Within DFT-r2SCAN, tetragonal LaIn (P4/mmm) is found to have a ρλ along the worst axis of 37.4 ×10⁻¹⁶ Ω m². monoclinic La<sub>5</sub>Pd<sub>5</sub>Cu<sub>2</sub> (C2/m) was studied in DFT-r2SCAN, where its ρλ along the worst axis equals 33.5 ×10⁻¹⁶ Ω m². tetragonal Rh<sub>2</sub>NiSb (I4/mmm) was studied in DFT-r2SCAN, where its ρλ along the worst axis equals 19.3 ×10⁻¹⁶ Ω m². Within DFT-r2SCAN, Sc3Rh2PtGa3 (P-62m) is found to have a ρλ along the worst axis of 17.3 ×10⁻¹⁶ Ω m². orthorhombic TaNb<sub>3</sub>Ir<sub>4</sub> (Pmma) was studied in DFT-r2SCAN, where its ρλ along the worst axis equals 10.6 ×10⁻¹⁶ Ω m². BaMg2Au (Cmcm) was studied in DFT-r2SCAN, where its ρλ along the worst axis equals 34.9 ×10⁻¹⁶ Ω m². Within DFT-r2SCAN, monoclinic Pt<sub>3</sub>Ga<sub>4</sub> (C2/m) is found to have a ρλ along the worst axis of 24.0 ×10⁻¹⁶ Ω m². Within DFT-r2SCAN, orthorhombic Mn<sub>6</sub>Co<sub>5</sub>Ga (Cmmm) is found to have a ρλ along the worst axis of 23.8 ×10⁻¹⁶ Ω m² and a spin polarization P of the electric current of 77 %. Within DFT-r2SCAN, hexagonal ScPt<sub>2</sub>Zn<sub>3</sub> (P6/mmm) is found to have a ρλ along the worst axis of 12.5 ×10⁻¹⁶ Ω m². Within DFT-r2SCAN, tetragonal ScCo<sub>2</sub>RhC (P4/mmm) is found to have a ρλ along the worst axis of 81.4 ×10⁻¹⁶ Ω m². Within DFT-r2SCAN, BaAuIn4 (Cmcm) is found to have a ρλ along the worst axis of 26.3 ×10⁻¹⁶ Ω m². tetragonal Mo<sub>4</sub>Cr<sub>5</sub> (I4/mmm) was studied in DFT-r2SCAN, where its ρλ along the worst axis equals 21.2 ×10⁻¹⁶ Ω m².